Calculated properties

- Cu2ZnSnS4 (I-42m), Se substituting for Zn, 1 in 4: GGA-PBEsol energy of substitution 3.1 eV
- Zr4Ag (I4/mmm), Au substituting for Ag, 1 in 5: HSE energy of substitution -1.0 eV
- Al5As2InSb4 (P3m1, #156), tin substituting for antimony (site 3 of 4), 1-in-12 replacement: AM05 (remark: doubtful: it includes the strain energy of another functional's geometry) energy of substitution 1.0 eV
- Co7Si (Fm-3m, #225), antimony substituting for silicon, 1-in-4 replacement: GGA-PBEsol energy of substitution 1.7 eV
- stannite-type Cu2HgSiTe4, platinum substituting for silicon, 1-in-5 replacement: GGA-PBEsol energy of substitution 0.5 eV
- KO3Ta (C2/c, #15), barium substituting for potassium, 1-in-8 replacement: GGA-PBEsol energy of substitution -1.1 eV
- AlInMg4Pt2 (P-6m2, #187), zinc substituting for indium, 1-in-4 replacement: r²SCAN energy of substitution 0.0 eV
- ilmenite NiTiO3 (R-3), La substituting for Ti, 1 in 8: GGA-PBEsol (remark: not the ground state) energy of substitution 1.7 eV
- Ca2GaGe4Zn3 (C222, #21), mercury substituting for zinc (4-fold site), 1-in-9 replacement: PET-OMat-S (machine-learned potential) energy of substitution 0.5 eV
- Ca2Ni4InSb3 (C222), Ba substituting for Ca, 1 in 6: r²SCAN energy of substitution 0.2 eV
- Ge5Si4Sn3 (Cm, #8), indium substituting for tin (next to 3 Ge and 1 Sn), 1-in-9 replacement: GGA-PBEsol (remark: doubtful) energy of substitution 0.4 eV
- PdCu4 (P42/m), Zn substituting for Cu (site 2 of 4), 1 in 32: GGA-PBEsol energy of substitution -0.7 eV
- MgLa2Zn (P4/mmm), Hf substituting for La, 1 in 16: HSE energy of substitution 1.3 eV
- BaZn5 (Cmcm, #63), lanthanum substituting for barium, 1-in-4 replacement: HSE energy of substitution -0.5 eV
- 2H-SiC (P63mc), Zn substituting for Si, 1 in 18: r²SCAN energy of substitution 4.5 eV
- SrPtZn (P-6m2), Ni substituting for Zn, 1 in 8: optB88-vdW (remark: doubtful: it includes the strain energy of another functional's geometry) energy of substitution 0.7 eV
- InSr6Zn (C2/m, #12), potassium substituting for strontium (12-fold site), 1-in-24 replacement: GGA-PBEsol energy of substitution 0.4 eV
- Sn3Ge4Se2Te5 (Cm), Bi substituting for Sn (site 2 of 3), 1 in 9: GGA-PBEsol energy of substitution 0.6 eV
- Ga2Se2Te (I4_1md, #109), chlorine substituting for selenium, 1-in-12 replacement: r²SCAN energy of substitution 1.0 eV
- thortveitite-type O7Sc2Si2, erbium substituting for scandium, 1-in-8 replacement: r²SCAN (remark: doubtful: it includes the strain energy of another functional's geometry) energy of substitution -0.8 eV
- As8Se3 (R-3m), Br substituting for Se (6-fold site), 1 in 12: r²SCAN+D3(BJ) (remark: doubtful: this method may have relaxed the cell to another structure than the given one) energy of substitution 0.0 eV
- AsBrHg3S4 (P6_3mc, #186), indium substituting for mercury, 1-in-12 replacement: MACE-MPA-0 (machine-learned potential) energy of substitution -0.8 eV
- Co3RhSb12 (R-3, #148), bismuth substituting for antimony (next to 1 Co, 1 Rh and 2 Sb), 1-in-24 replacement: r²SCAN energy of substitution 0.4 eV
- Hg19Rb5 (I4/m, #87), cadmium substituting for mercury (4-fold site), 1-in-19 replacement: PET-OMAD-S (machine-learned potential) energy of substitution 0.3 eV
- Cd5MgSe6 (R3, #146), sulfur substituting for selenium (site 2 of 4), 1-in-12 replacement: PBEsol+D3(BJ) (remark: doubtful: it includes the strain energy of another functional's geometry) energy of substitution -0.6 eV
- As7Ga2In5 (P1, #1), germanium substituting for arsenic (site 7 of 7), 1-in-14 replacement: SevenNet-0 (machine-learned potential) energy of substitution 0.6 eV
- Ta2Ru (P-3m1), Ti substituting for Ta (next to 5 Ru and 3 Ta), 1 in 24: r²SCAN+SOC (remark: doubtful: it includes the strain energy of another functional's geometry) energy of substitution -0.4 eV
- AcCl4K (P4/mmm, #123), cesium substituting for potassium, 1-in-4 replacement: BEEF-vdW (remark: doubtful: it includes the strain energy of another functional's geometry) energy of substitution 0.2 eV
- Au12InMg3 (P4/mmm, #123), gallium substituting for gold (site 4 of 5), 1-in-24 replacement: r²SCAN+D3(BJ)-ATM (remark: doubtful) energy of substitution 0.2 eV
- Hf2Si (I4/mcm, #140), magnesium substituting for silicon, 1-in-8 replacement: mBEEF energy of substitution 3.6 eV
- AsGa6P5 (P31m, #157), nitrogen substituting for phosphorus (site 1 of 2), 1-in-15 replacement: r²SCAN+D3(BJ) energy of substitution 1.0 eV
- BaW4O12 (Im-3m), Mo substituting for W, 1 in 8: GGA-PBEsol energy of substitution 0.7 eV